Computed values

transition-state theory on rev-vdW-DF2//r²SCAN+rVV10 predicts that the reaction SiH2Cl2(g) → SiHCl2* + H* (dissociative adsorption) at the two atoms of one dimer (bare Ge and bare Ge) on 2×1-reconstructed Si(001), otherwise H-terminated (2.36 nm² surface cell) (remark: r2SCAN+rVV10 missed its lab check on barriers) has a log10 of the rate constant of crossing the barrier in s⁻¹ (from the adsorbed state, 800 °C) of 9.4 and a log10 of the rate constant of crossing the barrier in s⁻¹ (from the adsorbed state, 1000 °C) of 9.8. transition-state theory on HSE06-D3(BJ)//r²SCAN+rVV10 gives the reaction SiH3CH3(g) → SiH2CH3* + H* (dissociative adsorption) at two neighbouring rebonded atoms at a step's foot (bare Si and bare Si) on clean Si(001)-(2×1) terraces separated by rebonded SB steps (4.73 nm² surface cell) (remark: r2SCAN+rVV10 missed its lab check on barriers; other bonds change too; the steps were kept buckled, though a level form with spins is lower in some methods) a log10 of the rate constant of crossing the barrier in s⁻¹ (from the adsorbed state, 400 °C) of 10.0, a log10 of the rate constant of crossing the barrier in s⁻¹ (from the adsorbed state, 600 °C) of 10.6, a log10 of the rate constant of crossing the barrier in s⁻¹ (from the adsorbed state, 800 °C) of 10.9 and a log10 of the rate constant of crossing the barrier in s⁻¹ (from the adsorbed state, 1000 °C) of 11.2. transition-state theory on r²SCAN+rVV10 gives the ligand transfer F* + Si(CH3)4 → CH3* + SiF(CH3)3, which hands CH3 to a top Si atom (originally bonded to 3 O and 1 F) on am-SiO2 with 4.1 F per nm² of surface (1.45 nm² surface cell) (remark: this method missed its lab check on barriers; one patch of a glass that a learned potential made) a log10 of the rate constant of crossing the barrier in s⁻¹ (from the adsorbed state, 150 °C) of -18.6, a log10 of the rate constant of crossing the barrier in s⁻¹ (from the adsorbed state, 250 °C) of -12.7 and a log10 of the rate constant of crossing the barrier in s⁻¹ (from the adsorbed state, 350 °C) of -8.7. transition-state theory on HSE06-D3(BJ)//r²SCAN+rVV10 predicts that the reaction N-MoCl4* + N2H4 → N-MoCl3(NHNH2)* + HCl (co-reactant's ligand exchange; following N-H* + MoCl5 → N-MoCl4* + HCl; the grafted Mo is bonded to one N of the surface; one surface proton has also moved) on β-Si3N4(0001) with 6.0 NH2 and 6.0 NH per nm² (1.50 nm² cell) (remark: r2SCAN+rVV10 missed its lab check on barriers; a lower path may exist; the products lie above the transition state; the saddle may be that of another motion) has a log10 of the rate constant of crossing the barrier in s⁻¹ (from the adsorbed state, 300 °C) of 4.0 and a log10 of the rate constant of crossing the barrier in s⁻¹ (from the adsorbed state, 400 °C) of 5.4. transition-state theory on r²SCAN+rVV10 gives the reaction SiH2Cl* → SiH2* + Cl* (decomposition of an adsorbed fragment; the group's Cl moves to a surface Ge atom that is three or more bonds from its site, and its Si atom bonds to a surface Ge atom that is two bonds from its site) at the two atoms of one dimer (Ge-SiH2Cl and Ge-Cl) on otherwise clean Ge(001)-(2×1) surface (2.56 nm² surface cell) (remark: this method missed its lab check on barriers; a higher saddle may lie on the way; a state with two lone dangling bonds may have a lower, spin-polarized form; other bonds change too) a log10 of the rate constant of crossing the barrier in s⁻¹ (300 °C) of 0.6, a log10 of the rate constant of crossing the barrier in s⁻¹ (400 °C) of 2.4 and a log10 of the rate constant of crossing the barrier in s⁻¹ (500 °C) of 3.7. transition-state theory on RPBE//r²SCAN+rVV10 predicts that the ligand transfer F* + Hhfac → hfac* + HF, which hands hfac to a top Al atom (originally bonded to 6 F) on six-coordinate site of α-AlF3(01-12) (1.92 nm² surface cell) (remark: r2SCAN+rVV10 missed its lab check on barriers) has a log10 of the rate constant of crossing the barrier in s⁻¹ (from the adsorbed state, 150 °C) of -9.5, a log10 of the rate constant of crossing the barrier in s⁻¹ (from the adsorbed state, 250 °C) of -5.2 and a log10 of the rate constant of crossing the barrier in s⁻¹ (from the adsorbed state, 350 °C) of -2.2. transition-state theory on RPBE//r²SCAN+rVV10 predicts that the reaction O-H* + O-AlEt2* → (O)2AlEt* + C2H6 (later ligand exchange; following O-H* + AlEt3 → O-AlEt2* + C2H6; the grafted Al is bonded to one O and one OH of the surface) on α-phase Al2O3(0001) surface after hydroxylation, with an areal density of bridging OH of 15.3 nm⁻² (1.37 nm² surface cell) (remark: r2SCAN+rVV10 missed its lab check on barriers) has a log10 of the rate constant of crossing the barrier in s⁻¹ (100 °C) of 4.7, a log10 of the rate constant of crossing the barrier in s⁻¹ (200 °C) of 6.5, a log10 of the rate constant of crossing the barrier in s⁻¹ (300 °C) of 7.7 and a log10 of the rate constant of crossing the barrier in s⁻¹ (400 °C) of 8.5. transition-state theory on RPBE//r²SCAN+rVV10 predicts that the reaction MoO2Cl* → MoO2* + Cl* (further dissociation; following MoO2Cl2 → MoO2Cl* + Cl*; the grafted Mo is bonded to three Ru of the surface) on bare Ru(0001) (1.01 nm² cell) (remark: not checked against measurements; a higher saddle may lie on the way) has a log10 of the rate constant of crossing the barrier in s⁻¹ (100 °C) of 0.5, a log10 of the rate constant of crossing the barrier in s⁻¹ (200 °C) of 2.9, a log10 of the rate constant of crossing the barrier in s⁻¹ (300 °C) of 4.5 and a log10 of the rate constant of crossing the barrier in s⁻¹ (400 °C) of 5.6.